Calculated properties

Compound, System, Functional, Remark, Result
amorphous gallium zinc oxide (Ga:Zn = 5:1 in atomic ratio) with interstitial oxygen, "at a site where it rests at charge 0 as a peroxide ion, with O bonded to Ga at 1.90 Å, Ga at 2.23 Å, Zn at 2.36 Å, and O bonded to Ga at 1.96 Å, Ga at 2.08 Å", HISS, "a learned potential made the glass; not checked against measurements, and a related check on crystals missed; a single hole may be bound too weakly; one site in one model", (-/0) level's depth below the conduction band minimum 1.84 eV; (2-/-) level's depth below the conduction band minimum 2.69 eV; (-/0) level relative to the valence band maximum 2.79 eV; (2-/-) level relative to the valence band maximum 1.94 eV
gaseous HfCl2, name: hafnium dichloride, B2GP-PLYP-D3(BJ)//ωB97X-D3(BJ), not checked against measurements, vertical detachment energy (VDE) of the anion 1.47 eV